Calculated properties

According to optB88-vdW, Pt substituting for Ni (Pt_{Ni}) (next to 1 Ge, 3 Ni, 6 Ru and 4 Si) in Ru2Ni5Ge2Si2 in P3m1, no. 156 (substitution level 1/15) has a density of states within about 0.4 eV of the Fermi energy of 0.593 states/eV per atom.

According to r²SCAN+D3(BJ), Sb substituting for Te (Sb_{Te}) (6-fold site) in Bi2Te3-type indium(III) telluride in R-3m, no. 166 (substitution level 1/21) has a density of states within about 0.4 eV of the Fermi energy of 0.338 states/eV per atom.

According to PBEsol+SOC, Fe7Co5Ni2 in P4/mmm has a density of states within about 0.4 eV of the Fermi energy of 1.078 states/eV per atom, a maximum local spin moment of 2.768 μ_B and a largest magnitude of the atomic orbital moment μ_L of 0.070 μ_B.

According to DFT-r2SCAN, Rh5Ge3 in Pbam, no. 55 has a density of states within about 0.4 eV of the Fermi energy of 0.505 states/eV per atom.

At the DFT-PBEsol level, In substituting for Au (In_{Au}) in MgAu2Sn in P4/mmm, no. 123 (substitution level 1/16) shows a density of states within about 0.4 eV of the Fermi energy of 0.350 states/eV per atom.

At the OFR2 level, Bi substituting for Nb in Hf2NbS3Te3 in P3m1 (1 in 4) shows a density of states within about 0.4 eV of the Fermi energy of 0.342 states/eV per atom.

According to optB86b-vdW, Pt substituting for Pd (Pt_{Pd}) in CaMgPd2Si2 in P-3m1, no. 164 (substitution level 1/18) has a density of states within about 0.4 eV of the Fermi energy of 0.411 states/eV per atom.

According to DFT-PBEsol, a neutral In antisite on the Sn site (In_{Sn}) in Rh6In3B2Sn2 in P-62m, no. 189 (26 atoms/cell) has a density of states within about 0.4 eV of the Fermi energy of 0.388 states/eV per atom.

According to DFT-r2SCAN, a neutral Ga vacancy (V_{Ga}) (site 1 of 2) in MgPt12Ga3 in P4/mmm, no. 123 (32 atoms/cell) has a density of states within about 0.4 eV of the Fermi energy of 0.683 states/eV per atom.

According to HSE12s, PtIn5 in I4/mcm, no. 140 (remark: doubtful) has a density of states within about 0.4 eV of the Fermi energy of 0.204 states/eV per atom.

According to DFT (LDA), S substituting for Se (S_{Se}) in Cu2HgSnSeTe3 in Cm, no. 8 (substitution level 1/4) has a density of states within about 0.4 eV of the Fermi energy of 0.167 states/eV per atom.

According to DFT-PBEsol, La2RhIn8 in P4/mmm, no. 123 (remark: doubtful: the average over energy may be far from the value at the Fermi level itself, and can even change the other way) has a density of states within about 0.4 eV of the Fermi energy of 0.420 states/eV per atom.

According to DFT-r2SCAN, Mn2Ir9Rh in P4/mmm has a density of states within about 0.4 eV of the Fermi energy of 0.994 states/eV per atom, a spin polarization near E_F of 24.42 % and a maximum local spin moment of 3.419 μ_B.

According to DFT-r2SCAN, IrPt11Ag4 in P4/mmm, no. 123 (pair arrangement: intermediate) has a density of states within about 0.4 eV of the Fermi energy of 0.812 states/eV per atom and a binding energy E_b of the defect pair (negative for attraction) of 0.072 eV.

At the r²SCAN+rVV10 level, A15 Nb3Ge in Pm-3n shows a density of states within about 0.4 eV of the Fermi energy of 1.026 states/eV per atom.

According to DFT-HSE06, MoCo2Al in P4/mmm has a density of states within about 0.4 eV of the Fermi energy of 0.256 states/eV per atom.

According to HSE12s, MoIr2Co in Amm2, no. 38 has a density of states within about 0.4 eV of the Fermi energy of 0.424 states/eV per atom, a spin polarization near E_F of 11.39 % and a maximum local spin moment of 2.365 μ_B.

According to r²SCAN+D3(BJ), Bi substituting for Se (Bi_{Se}) (site 3 of 7) in Ta2W2SSe7 in P3m1, no. 156 (substitution level 1/21) has a density of states within about 0.4 eV of the Fermi energy of 0.477 states/eV per atom.

At the DFT-PBEsol level, RuCuZn2 in P4/mmm, no. 123 shows a density of states within about 0.4 eV of the Fermi energy of 0.409 states/eV per atom.

At the DFT-PBEsol level, TaVAl in Imma, no. 74 shows a density of states within about 0.4 eV of the Fermi energy of 0.832 states/eV per atom.

According to TASK, a neutral Ir interstitial (Ir_{i}) in SrNbIr2Al in I-4m2, no. 119 (25 atoms/cell) has a density of states within about 0.4 eV of the Fermi energy of 0.577 states/eV per atom.

According to DFT-PBEsol, Pt substituting for Pd (Pt_{Pd}) (9-fold site) in CaPd4Ga6 in P-6m2, no. 187 (substitution level 1/12) has a density of states within about 0.4 eV of the Fermi energy of 0.361 states/eV per atom.

According to DFT-r2SCAN, a neutral S antisite on the Se site (S_{Se}) (site 3 of 3) in Nb2SSe3 in P-6m2, no. 187 (36 atoms/cell) has a density of states within about 0.4 eV of the Fermi energy of 0.708 states/eV per atom.

At the DFT-PBEsol level, a neutral Au vacancy (V_{Au}) (14-fold site) in Sc5RhAu4 in P4/mmm, no. 123 (40 atoms/cell) shows a density of states within about 0.4 eV of the Fermi energy of 0.797 states/eV per atom.

According to GAM, a neutral Pt vacancy in W2Ir9Pt in P4/mmm (48-atom cell) has a density of states within about 0.4 eV of the Fermi energy of 0.722 states/eV per atom.

According to DFT-HSE06, Mg2Ni3As in R-3m, no. 166 has a density of states within about 0.4 eV of the Fermi energy of 0.370 states/eV per atom.

At the DFT-r2SCAN level, a neutral Sn antisite on the Ni site (Sn_{Ni}) (next to 6 Sn and 3 Y) in YNiSn in P31m, no. 157 (27 atoms/cell) shows a density of states within about 0.4 eV of the Fermi energy of 0.379 states/eV per atom.

According to DFT-PBEsol, WMnFeAl in F-43m, no. 216 has a density of states within about 0.4 eV of the Fermi energy of 0.468 states/eV per atom.

At the rev-vdW-DF2 level, Hf substituting for Zr (Hf_{Zr}) (site 2 of 3) in Zr3S2Te4 in P3m1, no. 156 (substitution level 1/12) (remark: doubtful) shows a density of states within about 0.4 eV of the Fermi energy of 0.294 states/eV per atom.

According to DFT (LDA), Al2Fe25 in R-3m, no. 166 (long dopant–dopant distance) has a density of states within about 0.4 eV of the Fermi energy of 1.607 states/eV per atom, a spin polarization near E_F of -14.48 %, a net spin magnetisation per cell of 56.68 μ_B and a maximum local spin moment of 2.289 μ_B.

At the DFT-r2SCAN level, Sc4BiTe2S in Pmmm, no. 47 shows a density of states within about 0.4 eV of the Fermi energy of 0.597 states/eV per atom.

According to r²SCAN+SOC, Sb substituting for Bi (Sb_{Bi}) in Sc4BiTe2Se in P2/m, no. 10 (substitution level 1/4) has a density of states within about 0.4 eV of the Fermi energy of 0.577 states/eV per atom.